Calculated properties

The complex formed by a vacancy on the Cu sublattice and the H interstitial in Cu2O (space group Pn-3m, #224) (defect charge of 0) was studied in r²SCAN (remark: such values missed their lab check, which had only other elements), where its mean initial-state Cu 2p binding energy shift of 3 atoms at 2.6 Å from the defect centre, relative to the pristine crystal equals 0.03 eV, its mean initial-state Cu 2p binding energy shift of 3 atoms at 2.8 Å from the defect centre, relative to the pristine crystal equals -0.07 eV, its mean initial-state Cu 2p binding energy shift of 6 atoms at 3.1 Å from the defect centre, relative to the pristine crystal equals -0.02 eV and its mean initial-state Cu 2p binding energy shift of 3 atoms at 4.1 Å from the defect centre, relative to the pristine crystal equals 0.08 eV.